formula & space group & functional & mixing energy relative to WSSe and NbSSe in the Cm structure [meV per atom] \\
\hline
monoclinic Nb₃WS₄Se₄ & Cm & PBE+D3(BJ) & 8.902 \\